V4Rh (space group C2/m), (601) surface / DFT (r2SCAN) / surface energy γ: 3.03 J/m^2
TiCu2O4 (space group P-1, #2) / DFT (r2SCAN) / FM stabilisation energy against the most favourable competing order: -25.6 meV per magnetic atom
CrTa17N9 (space group Cm), double counting: following, bands: pbesol, kelvin: 600 / PBEsol+DMFT at 600 K, paramagnetic / DMFT spectral gap in the paramagnetic state: 0.0 eV / DMFT mass enhancement: 1.45 / Sommerfeld coefficient γ per formula unit from DMFT: 45.0 mJ/(mol K²) / long-time local moment from DMFT: 1.51 μ_B / equal-time local moment from DMFT: 2.49 μ_B
ZrC2N4 (space group P21/c) / r²SCAN+rVV10 / ρ_calc: 4.26 g cm⁻³ / energy above the convex hull of competing phases: 24 meV atom⁻¹ / cohesive energy (E_coh): 6.45 eV atom⁻¹